Computed values

[r2SCAN+rVV10] Ce-doped polar orthorhombic Hf₀.₅Zr₀.₅O₂ (Pca2₁) with Ce on 12.5% of cation sites, (001) thin film under +2% biaxial strain, one quasirandom Hf₁₄Zr₁₄Ce₄O₆₄ supercell: average Z*_Born(Ce) = 5.50 e, average Z*_Born(Hf) = 5.31 e, average Z*_Born(Zr) = 5.38 e, average Z*_Born(O) = -2.68 e
[r2SCAN+rVV10] tetragonal (P42/nmc) Hf0.5Zr0.5O2 with Ce on 6.25% of the cation sites, clamped to the polar phase's (001) plane at -2% biaxial strain, in its own lowest orientation, one quasi-random Hf15Zr15Ce2O64 cell: average Z*_Born(Ce) = 5.39 e, average Z*_Born(Hf) = 5.37 e, average Z*_Born(Zr) = 5.47 e, average Z*_Born(O) = -2.71 e
[r2SCAN+rVV10] Ce-doped polar orthorhombic ZrO₂ (Pca2₁) with Ce on 6.25% of cation sites, (001) thin film under +3% biaxial strain, one quasirandom Zr₃₀Ce₂O₆₄ supercell: average Z*_Born(Ce) = 5.51 e, average Z*_Born(Zr) = 5.40 e, average Z*_Born(O) = -2.70 e
[r2SCAN+rVV10] tetragonal polymorph of ZrO₂ (P42/nmc) with cerium replacing 25% of the host cations, cell and ions relaxed to zero stress, single Zr₂₄Ce₈O₆₄ SQS cell: average Z*_Born(Ce) = 5.48 e, average Z*_Born(Zr) = 5.57 e, average Z*_Born(O) = -2.77 e
[r2SCAN+rVV10] monoclinic HfO₂ (P21/c), 6.25% Ce on cation sites, with adjacent dopant planes stacked along the polar phase's c axis, unstrained Hf₃₀Ce₂O₆₄ supercell: average Z*_Born(Ce) = 5.45 e, average Z*_Born(Hf) = 5.17 e, average Z*_Born(O) = -2.60 e